A neutral cobalt-on-aluminum antisite (site 1 of 2) in IrCo5Al2 (Amm2, no. 38) (32-atom cell, from the pure elements) was studied in MACE-MPA-0 (machine-learned potential) (remark: doubtful: the cells may differ in a second way, such as a distortion that only some of them made, so their differences needn't come from the stated change), where its defect formation energy equals 1.18 eV.

A neutral aluminum-on-silicon antisite in La3AuAl3Si2 (P31m, no. 157) (27-atom cell, from the pure elements) was studied in vdW-DF-C09 (remark: doubtful: it includes the strain energy of another functional's geometry), where its defect formation energy equals 0.69 eV.

Within r2SCAN, a neutral aluminum vacancy defect in Zr3NiAuCuAl3 (P3, no. 143) (27-atom cell, from the pure elements) is found to have a defect formation energy of 3.12 eV.

Within r2SCAN+SOC, a neutral tantalum vacancy defect in Ta3Pd (Pm-3n, no. 223) (32-atom cell, Pd-rich) is found to have a defect formation energy of 2.32 eV.

Within r2SCAN+D3(BJ), a neutral oxygen vacancy defect in Sr3InO (Pmma, no. 51) (30-atom cell, from the pure elements) (remark: doubtful: it includes the strain energy of another functional's geometry) is found to have a defect formation energy of 5.74 eV.

A neutral tantalum vacancy defect (site 2 of 2) in Ta2WVS8 (Pmm2, no. 25) (24-atom cell, from the pure elements) was studied in PBEsol (remark: doubtful: it includes the strain energy of another functional's geometry), where its defect formation energy equals 5.49 eV.

Within LDA, a neutral iron-on-niobium antisite in Nb2V3Fe (P63/mmc, no. 194) (36-atom cell, from the pure elements) (remark: doubtful: it includes the strain energy of another functional's geometry) is found to have a defect formation energy of 1.43 eV.

A neutral Co vacancy in CoAl3 (P63/mmc) (32-atom cell, Al-rich) was studied in PET-OMAD-S (machine-learned potential), where its defect formation energy equals 1.32 eV.

Within HSE06, a neutral iodine vacancy defect (site 1 of 2) in NaYIn2I6 (R3, no. 146) (30-atom cell, from the pure elements) (remark: doubtful: it includes the strain energy of another functional's geometry) is found to have a defect formation energy of 3.05 eV.

A neutral indium vacancy defect (site 1 of 2) in ordered In0.25Ga0.625Al0.125P (P3m1, no. 156) (48-atom cell, from the pure elements) was studied in PBEsol, where its defect formation energy equals 2.96 eV.

A neutral aluminum vacancy defect (4-fold site) in InAl2B3N6 (Cm, no. 8) (36-atom cell, from the pure elements) was studied in WC (remark: doubtful: it includes the strain energy of another functional's geometry), where its defect formation energy equals 7.17 eV.

A neutral H interstitial in Fe3Pt2Ni3 (P4mm) (32-atom cell, from the pure elements) was studied in BEEF-vdW (remark: doubtful: it includes the strain energy of another functional's geometry), where its defect formation energy equals 0.32 eV.